| Compound | Space group | System | Functional | γ_surf [J/m^2] |
|---|---|---|---|---|
| Sr2IrB | P-3m1 | (11-20) surface | r2SCAN meta-GGA | 0.8 |
| ThReSi | P4/nmm | (001) surface | DFT (PBE) | 0.7 |